## MgZnCd2Se4 on GaInAs2 at +1.1% strain, cation first
HSE06 with PBE spin-orbit shift and PBE potential alignment results
remark: positive if it keeps its carrier in the second material
valence band offset: 1.52 eV

## cation-first junction between MgCdSe2 and underlying In2PAs held at −0.5% strain
VASP (PBE) results
remark: positive if it keeps its carrier in the second material
valence band offset: 1.28 eV
CBM offset: 0.0648 eV

## cation-first junction between AlSb and underlying AlGa3Sb4 held at +0% strain
Our DFT code (PBE) results
remark: positive if it keeps its carrier in the second material
valence band offset: 0.257 eV
CBM offset: 0.580 eV

## cation-first junction between Ga4PSb3 and underlying GaInAs2 held at +2.5% strain
VASP (PBE) results
remark: positive if it keeps its carrier in the second material
valence band offset: -0.271 eV
CBM offset: 0.409 eV

## cation-first junction between GaInP2 and underlying GaIn3As4 held at +0% strain
Our DFT code (PBE) results
remark: positive if it keeps its carrier in the second material
valence band offset: 0.0459 eV
CBM offset: 0.582 eV

## In4AsSb3 on AlGaSb2 at −1% strain, anion first
VASP (PBE) results
remark: positive if it keeps its carrier in the second material
valence band offset: -0.311 eV
CBM offset: -0.592 eV

## cation-first junction between InAs and underlying AlIn3As4 held at +2% strain
HSE06 with PBE spin-orbit shift and PBE potential alignment results
remark: positive if it keeps its carrier in the second material
valence band offset: -0.0886 eV
CBM offset: -0.321 eV

## cation-first junction between AlGa3As2Sb2 and underlying Ga3InAs4 held at +0.5% strain
VASP (LAK) results
remark: positive if it keeps its carrier in the second material
valence band offset: -0.370 eV
CBM offset: 0.0622 eV

## cation-first junction between AlAs and underlying GaAs held at −0.5% strain
HSE06 with PBE spin-orbit shift and PBE potential alignment results
remark: positive if it keeps its carrier in the second material
valence band offset: 0.528 eV
CBM offset: 0.0941 eV

## cation-first junction between AlSb and underlying Ge5Sn3 held at +0.3% strain
Our DFT code (PBE) results
remark: positive if it keeps its carrier in the second material
valence band offset: 0.726 eV
CBM offset: 1.21 eV

## cation-first junction between MgCd3SSe3 and underlying GaIn3As4 held at +0% strain
VASP (PBE) results
remark: positive if it keeps its carrier in the second material
valence band offset: 1.33 eV
CBM offset: 0.0605 eV

## cation-initiated GaP-on-Si7Ge heterostructure containing Al–Si atom pairs, with the substrate under +2.49% strain
HSE06 with PBE spin-orbit shift and PBE potential alignment results
remark: positive if it keeps its carrier in the second material
valence band offset: 1.18 eV
CBM offset: -0.0852 eV

## cation-first junction between GaInAsSb and underlying InAs held at −0.5% strain
Our DFT code (PBE) results
remark: positive if it keeps its carrier in the second material
valence band offset: -0.298 eV
CBM offset: 0.172 eV

## cation-first junction between ZnTe and underlying GaInAsSb held at +0.25% strain
HSE06 with PBE spin-orbit shift and PBE potential alignment results
remark: positive if it keeps its carrier in the second material
valence band offset: 0.795 eV
CBM offset: 1.14 eV